Simulation summary

Formula & Case & Theory & Remark & Δ(2γ_int) per solute atom in the Rice-Wang model, solute at its most stable site on either fracture surface (negative = embrittling) [eV] \\
\hline
Cu (fcc) sigma-3 (112)[1-10] symmetric tilt grain boundary containing Ag & A = 0.63 nm² per solute & RPBE & only its sign in r2SCAN was checked against measurements & -0.44 \\
grain-boundary Sc in bcc Mo, S3 (112)[1-10] symmetric tilt boundary & A = 0.73 nm² per solute & PBEsol & only its sign in r2SCAN was checked against measurements & -1.25 \\